Calculated properties

## Rb2SnZn2Te4 (space group C2/m), (010) surface, 8.9 Å film
PBEsol results
valence band maximum below the vacuum level: 4.04 eV

## Li2BrI (110) (space group #122), film 8.6 angstroms in thickness
LDA results
valence band maximum below the vacuum level: 6.87 eV

## WMo2Se3Te3, neutral selenium on the tellurium site (next to 2 Mo and 1 W) in a sheet, 27 atoms/cell
LDA results
remark: doubtful
valence band maximum below the vacuum level: 5.22 eV

## SnAs (space group #160), 2D slab, layer count 2
rMS-RPBEl results
valence band maximum below the vacuum level: 4.78 eV

## GeO2 (110) (space group #12), film 11.3 angstroms in thickness
HISS results
valence band maximum below the vacuum level: 9.05 eV

## Cs2TiClBr5 (100) (space group #107), film 7.5 angstroms in thickness
r²SCAN results
valence band maximum below the vacuum level: 6.68 eV

## VS2 (space group Cmce), sheet, 1 layer
r²SCAN+D3(BJ) results
valence band maximum below the vacuum level: 6.25 eV

## Pd2GeO6, neutral oxygen vacancy defect (next to 1 Ge and 2 Pd) in a sheet, 27 atoms/cell
PBEsol results
remark: doubtful
valence band maximum below the vacuum level: 7.36 eV